Calculated properties

At the r2SCAN meta-GGA level, a Ga atom (neighbours O at 1.85, 1.85, 1.86, 1.89 and 2.29 Å; nearest metal Ga at 3.00 Å; 3.01 Å from the defect) at interstitial H (charge 0; as H on metal; nearest metals Ga at 2.0 Å, Ga at 2.4 Å, Ga at 2.9 Å, Ga at 3.0 Å and Ga at 3.0 Å) in a-GaZnO (Ga:Zn = 5:1) (remark: a learned potential made the glass; this method's Ga and In couplings were 30 to 70% too small in two measured radicals; the isotropic part lacks core polarization; this form is never the stable one in HSE06) shows an isotropic ⁶⁹Ga hyperfine coupling of -16.8 MHz, a principal ⁶⁹Ga hyperfine value (smallest in size) of -15.6 MHz, a principal ⁶⁹Ga hyperfine value (middle in size) of -16.9 MHz and a principal ⁶⁹Ga hyperfine value (largest in size) of -17.8 MHz.